- TaW3C2 (space group P63/mmc, No. 194): r²SCAN mean density of states in a window of roughly ±0.4 eV centred on EF 0.610 states/eV per atom
- Hf2Co12P7 (space group P-6), spins ferromagnetic: DFT-LDA mean density of states in a window of roughly ±0.4 eV centred on EF 0.786 states/eV per atom, spin polarization near EF -12.26 %, largest local magnetic moment (spin contribution) 0.528 Bohr magnetons
- AlB5N6 (space group P3m1, No. 156): RPBE+D3 mean density of states in a window of roughly ±0.4 eV centred on EF 0.118 states/eV per atom
- Ba2Pd7Hg3O14 (space group C2/m), +1.2% uniaxial strain along [001]: GGA-PBE mean density of states in a window of roughly ±0.4 eV centred on EF 0.190 states/eV per atom, strain-induced change in total energy 0.891 meV atom⁻¹, uniaxial stress (+ tensile, − compressive) 1.568 GPa
- SnSi11 (space group C222, No. 21), under 6 GPa pressure: GGA-PBEsol mean density of states in a window of roughly ±0.4 eV centred on EF 0.354 states/eV per atom
- MgAl2 (space group Cmmm, No. 65): GGA-PBE mean density of states in a window of roughly ±0.4 eV centred on EF 0.392 states/eV per atom, energy relative to the I4/mmm ordering -8.021 meV atom⁻¹
- ReVS4 (space group P-3m1, No. 164): PBE+D3(BJ) mean density of states in a window of roughly ±0.4 eV centred on EF 0.676 states/eV per atom, spin polarization near EF -6.24 %, largest local magnetic moment (spin contribution) 0.547 Bohr magnetons
- Se2MoO9 (space group Cmmm, No. 65): r²SCAN (remark: doubtful) mean density of states in a window of roughly ±0.4 eV centred on EF 0.212 states/eV per atom
- Ge2SbGaTe5 (space group P3m1), P3m1 order with 10% unlike pairs: rVV10 (remark: doubtful: the average over energy may be far from the value at the Fermi level itself, and can even change the other way) mean density of states in a window of roughly ±0.4 eV centred on EF 0.369 states/eV per atom
- MoTa3O8 (space group Cm, No. 8), under 6 GPa pressure: rev-vdW-DF2 mean density of states in a window of roughly ±0.4 eV centred on EF 0.223 states/eV per atom
- Hf3Ta3BC5 (space group Cm, No. 8): GGA-PBE mean density of states in a window of roughly ±0.4 eV centred on EF 0.264 states/eV per atom
- NaTi4BiO8 (space group R3m, No. 160): LAK mean density of states in a window of roughly ±0.4 eV centred on EF 0.226 states/eV per atom, spin polarization near EF 12.47 %, largest local magnetic moment (spin contribution) 0.559 Bohr magnetons
- Co4PtSi10 (space group C2/m, No. 12): GGA-PBE mean density of states in a window of roughly ±0.4 eV centred on EF 0.309 states/eV per atom
- Ni8GeSi7 (space group Pm, No. 6), uniaxial strain ∥ [100]: +4.5%: GGA-PBE mean density of states in a window of roughly ±0.4 eV centred on EF 0.316 states/eV per atom, uniaxial stress (+ tensile, − compressive) 4.229 GPa
- iron monoantimonide (FeSb) (space group Cmcm, No. 63), +1% isotropic strain within the (001) plane: RPBE mean density of states in a window of roughly ±0.4 eV centred on EF 0.832 states/eV per atom, largest local magnetic moment (spin contribution) 1.847 Bohr magnetons
- Ti6AlSiC4 (space group P-6m2, No. 187): GGA-PBE mean density of states in a window of roughly ±0.4 eV centred on EF 0.316 states/eV per atom
- BaHfCr2O7 (space group Imma): r²SCAN mean density of states in a window of roughly ±0.4 eV centred on EF 0.234 states/eV per atom, spin polarization near EF 100 %, largest local magnetic moment (spin contribution) 1.979 Bohr magnetons
- TiFe2Co2Ni7 (space group P-4m2, No. 115), using the MnFe2Co2Ni7 cell parameters: GGA-PBE (remark: doubtful) mean density of states in a window of roughly ±0.4 eV centred on EF 0.715 states/eV per atom, spin polarization near EF -41.89 %, largest local magnetic moment (spin contribution) 2.763 Bohr magnetons
- NbW2MoSe8 (space group P-6m2, No. 187), using the NbW2MoS8 cell parameters: DFT-LDA mean density of states in a window of roughly ±0.4 eV centred on EF 0.231 states/eV per atom
- InScAs4N6 (space group P3m1, No. 156), using the InScAl4N6 cell parameters: GGA-PBEsol mean density of states in a window of roughly ±0.4 eV centred on EF 0.286 states/eV per atom
- HfZr2N3 (space group P2/m), -1.5% biaxial strain in the (001) plane: GGA-PBE mean density of states in a window of roughly ±0.4 eV centred on EF 0.309 states/eV per atom, strain-induced change in total energy 7.489 meV atom⁻¹, average of the two in-plane principal stresses (tension taken as positive) -6.807 GPa
- palladium disulfide (PdS2) (space group Pbca, No. 61), using the PdSe2 cell parameters: optB88-vdW mean density of states in a window of roughly ±0.4 eV centred on EF 0.652 states/eV per atom
- EuSn3 (space group P4/mmm, No. 123): GGA-PBEsol mean density of states in a window of roughly ±0.4 eV centred on EF 0.780 states/eV per atom, largest local magnetic moment (spin contribution) 6.512 Bohr magnetons
- Al4Ta3C6 (space group R-3m): r²SCAN mean density of states in a window of roughly ±0.4 eV centred on EF 0.195 states/eV per atom
- Hf3Ti2MoN6 (space group Pm, No. 6), -2.4% biaxial (010) strain at constant perpendicular cell length: revTPSS mean density of states in a window of roughly ±0.4 eV centred on EF 0.360 states/eV per atom
- W2Mo2GeSi7 (space group Pm, No. 6): GGA-PBE mean density of states in a window of roughly ±0.4 eV centred on EF 0.147 states/eV per atom
- manganese disulfide (MnS2) (space group Pa-3, No. 205): PW91 mean density of states in a window of roughly ±0.4 eV centred on EF 0.535 states/eV per atom, spin polarization near EF -94.83 %, largest local magnetic moment (spin contribution) 1.079 Bohr magnetons [measured: MnS2 (pyrite, Pa-3): ordered moment 5 μB (for Mn)]
- La-123 (La-123), under 5 GPa pressure: vdW-DF2 mean density of states in a window of roughly ±0.4 eV centred on EF 0.322 states/eV per atom
- Co4B3 (space group C2/c, No. 15), +1% uniaxial deformation along [100], cell otherwise fixed: GGA-PBEsol mean density of states in a window of roughly ±0.4 eV centred on EF 0.938 states/eV per atom, spin polarization near EF -20.26 %, largest local magnetic moment (spin contribution) 0.263 Bohr magnetons, strain-induced change in total energy 1.293 meV atom⁻¹, uniaxial stress (+ tensile, − compressive) 5.074 GPa
- TaW2CN2 (space group P3m1), at 2 GPa: DFT-LDA mean density of states in a window of roughly ±0.4 eV centred on EF 0.498 states/eV per atom
- W3MoSi8 (space group C2/m), +3% biaxial strain in the (010) plane: r²SCAN mean density of states in a window of roughly ±0.4 eV centred on EF 0.122 states/eV per atom
- Al6Te7 (space group P21/m, No. 11): DFT-LDA mean density of states in a window of roughly ±0.4 eV centred on EF 0.196 states/eV per atom